Simulation summary

Calculations on monoclinic Ga2O3 with HSE06 with spin-orbit coupling yield a HSE06 VBM valley splitting of 0.000 meV. With HSE06 with spin-orbit coupling, we obtain for HgNO2 [P21/c] a HSE06 VBM valley splitting of 0.000 meV, a Rashba-like share of the spin pattern at the bottom of the conduction band (HSE06 hybrid functional) of 0.00 % and a proportion of Rashba-type spin texture at the VB edge calculated with HSE06 of 0.00 %.